Calculated properties

formula	symmetry	system	theory	remark	heat of formation [eV per atom]	experimental value
LaNpAu₄Ge₄	Cmmm	-	r2SCAN	-	-0.3	-
Zr₆RuTe₂	P6̄2m	-	rMS-RPBEl	-	-0.7	-
ordered In₀.₂Ga₀.₈P	R3m	-	MACE-MPA-0+D3(BJ) (machine-learned potential)	-	-0.3	-
ordered Si₀.₇₅Ge₀.₂₅S	C2	-	LDA	doubtful: it includes the strain energy of another functional's geometry	-0.4	-
Pd₈Zn₂As	Immm	-	r2SCAN	-	-0.4	-
ordered Hf₀.₅Ti₀.₅Ge₂	C2/m	-	HSE06	doubtful: it includes the strain energy of another functional's geometry	-0.3	-
Rh₂AgAu₃Zn₆	I4mm	-	r2SCAN+SOC	-	-0.3	-
Sn₂Te₃	Pnma	nanosheet, 1 layer	r2SCAN+rVV10	-	-0.1	-
Pb₃CdS₂Se₂	R3̄m	-	SCAN+rVV10	doubtful: it includes the strain energy of another functional's geometry	-0.6	-
BaAl2O4	Ama2	-	SevenNet-l3i5 (machine-learned potential)	-	-3.1	BaAl2O4 (P63): formation enthalpy = -557.88 kcal/mol (298 K)
Y₄NiRu₃Ga	Cm	-	MACE-MPA-0 (machine-learned potential)	-	-0.4	-
Mg₂La₈In	C2/m	-	r2SCAN+SOC	doubtful: it includes the strain energy of another functional's geometry	-0.2	-
CaPb₄Te₄Se	I4/m	-	PET-OMat-S (machine-learned potential)	-	-0.7	-
TaWMo₂	Imm2	-	HSE06	doubtful: it includes the strain energy of another functional's geometry	-0.1	-
Cs₂TaF₂Br₄	C2/m	-	r2SCAN	-	-2.2	-
BaHfAs2O8	P-3	-	MACE-MPA-0 (machine-learned potential)	-	-2.4	-